polar orthorhombic (Pca21) Hf0.5Zr0.5O2 with Tm on 12.5% of the cation sites and compensating vacancies on 3.12% of the O sites, stress-free, one quasi-random Hf14Zr14Tm4O62 cell, single domain, axis 1 the long one and 3 along the polarization as counted from fluorite by r2SCAN (remark: not checked against measurements) => piezoelectric stress coefficient e31 -0.17 C/m², piezoelectric stress coefficient e32 -1.06 C/m², piezoelectric stress coefficient e15 0.17 C/m², piezoelectric stress coefficient e24 0.72 C/m²
wurtzite-structure ZnO containing 16.7 at.% sodium and 16.7 at.% yttrium relative to total cations, zero pressure, one Zn32Na8Y8O48 SQS, single-domain state by LDA (remark: not checked against measurements) => piezoelectric stress coefficient e31 -0.64 C/m², piezoelectric stress coefficient e15 -0.51 C/m², effective piezoelectric stress coefficient e31,f of a clamped film -1.50 C/m²
polar orthorhombic (Pca21) Hf0.5Zr0.5O2 with Sc on 9.38% of the cation sites and V on 9.38% of the cation sites, stress-free, one quasi-random Hf13Zr13Sc3V3O64 cell, single domain, axis 1 the long one and 3 along the polarization as counted from fluorite by r2SCAN (remark: not checked against measurements) => piezoelectric stress coefficient e31 -1.40 C/m², piezoelectric stress coefficient e32 -0.89 C/m², piezoelectric stress coefficient e15 -0.47 C/m², piezoelectric stress coefficient e24 0.39 C/m²
Pca2₁ Hf0.5Zr0.5O2:N (3.12% anion-site substitution, 1.56% of O sites vacant for charge compensation), (001) film with εxx = εyy = -2% in the film plane, one quasirandom Hf16Zr16O61N2 supercell, monodomain, index 1 for the long axis, index 3 for the polarization direction relative to fluorite by PBEsol (remark: not checked against measurements) => piezoelectric stress coefficient e31 -0.60 C/m², piezoelectric stress coefficient e32 -1.46 C/m², piezoelectric stress coefficient e15 0.02 C/m², piezoelectric stress coefficient e24 0.83 C/m²